Computed values

Mn2Au3Al (space group P4mm) was studied in MS-PBEl (remark: doubtful: it includes the strain energy of another functional's geometry), where its formation energy equals -0.34 eV per atom.